According to DFT (r2SCAN), Zr4Zn2O in C2/m (face: (1 0 0)) has a (100) surface energy (lowest-energy termination) of 1.43 J/m^2 and an electron work function ϕ of the (100) facet in its energetically favoured termination of 3.85 eV.